Simulation summary

When CO2 (P6222) is calculated with r²SCAN, the calculated smallest direct gap is 6.821 eV.
When Hf4Ni7Ge6 (Im-3m) (+1.6% uniaxial strain along [001]) is calculated with GGA-PBEsol, the volume is 14.1 Å³ per atom.